Q: What does ωB97M-V/SMD//B3LYP-D4 give for Si(NH$_{2}$)$_{3}$–NHCH$_{3}$ + H2O (aqueous Si–N cleavage, SiCN cluster model) (3 additional explicit water molecules, pure water, associative mechanism) (remark: this method missed its lab check)?
A: The ΔG$_{RC}$ relative to isolated reactants (T = 25 °C) is 9.1 kJ mol⁻¹, the relative Gibbs energy of TS1 (Si-O formation, 25 °C, separated reactants taken as zero) is 63.3 kJ mol⁻¹, the ΔG of the adduct intermediate with respect to the separate reactants at 25 °C is -11.3 kJ mol⁻¹, the G(TS2) − G(separated reactants) for the Si–N bond-breaking step at 25 °C is -6.2 kJ mol⁻¹ and the G$_{rel}$ of the product complex (25 °C, reference: infinitely separated reactants) is -59.3 kJ mol⁻¹.

Task: estimate the CCSD(T)//ωB97X-D3(BJ) result for the gas-phase dissociation SiH3(iPr) → SiH2(iPr) + H (remark: not checked against measurements).
Answer: dissociation energy at 0 K 3.93 eV

Q: What does r2SCAN-D4/SMD//B3LYP-D4 give for the aqueous cleavage of the Si-O bond of Si(OH)3-OHf(OH)3 (a cluster model of a silicate of Hf) by HF2⁻ (3 further explicit waters, etchant at 1 mol/L, associative path) (remark: this method missed its lab check; the metal has fewer neighbors than in many solids, so may react far more easily than its film; the metal may hold too few waters; forms with a further bridge, which can be much lower, were left out)?
A: The activation free energy at 25 °C (largest rise from the reactants or any earlier minimum) is 59.4 kJ mol⁻¹ and the log10 of the pseudo-first-order Eyring rate constant per bond in s⁻¹ at 25 °C and 1 mol/L etchant is 2.4.

Q: What does r2SCAN+rVV10//rev-vdW-DF2 give for the elementary step MoO$_{2}$F* → MoO$_{2}$* + F* on O-covered Mo(110) with 10.7 preadsorbed O atoms per nm² (periodic surface cell of 1.12 square nanometres) (remark: the same calculation in rev-vdW-DF2 missed its lab check on clean surfaces' barriers; the layer has a lower arrangement that the search missed; the barrier may be too high, as the path starts above the reactants' lowest state; the surface itself rearranges; the layer rearranges into a higher form than its reference, and a lower one may exist)?
A: The E$_{TS}$(covered) − E$_{TS}$(clean), both relative to the gas phase is 2.93 eV.

Q: What does HSE06 on r2SCAN+rVV10 geometries give for wurtzite Al$_{0.67}$Sc$_{0.33}$N alloyed with Ga at 16.7% of the cation sites (film orientation (0001), +3% biaxial strain, single quasi-random Al$_{24}$Sc$_{16}$Ga$_{8}$N$_{48}$ supercell, lowest unconstrained path located for switching 48 formula units)?
A: The calculated electronic band gap (at the transition state) is 3.41 eV.

Task: estimate the r2SCAN+rVV10 result for the removal of one surface atom as GaF3(g) on rearranged form of amorphous InGaZnO4 with OH, after adsorbing 3.4 HF per nm² (1.16 nm² cell) (remark: not checked against measurements; a rebuilt layer, which a real surface needn't reach; an upper bound; one patch of a glass that a learned potential made).
Answer: E$_{removal}$ (easiest site found, any ligands from the surface) 4.91 eV

Q: What does PBEsol + a Boltzmann size-effect model give for TiPt$_{8}$ [No. 139] (orientation-averaged, single crystal, diffuse surface scattering (p = 0)) (remark: not checked against measurements; its bulk resistivity comes from a calculation that missed its lab check)?
A: The square-wire resistivity at 295 K and 5 nm linewidth is 26.4 μΩ-cm, the square-wire resistivity at 295 K and 10 nm linewidth is 18.6 μΩ-cm, the square-wire resistivity at 295 K and 20 nm linewidth is 14.6 μΩ-cm and the square-wire resistivity at 295 K and 50 nm linewidth is 12.2 μΩ-cm.

Task: estimate the r2SCAN+rVV10 result for SiPh(OMe)3 adsorbed on amorphous HfO2 with 6.7 OH per nm² (coverage 0.42 per nm², intact) (remark: not checked against measurements; one small patch, and a learned potential made the glass).
Answer: electronic adsorption energy ΔE$_{ads}$, exothermic negative -1.57 eV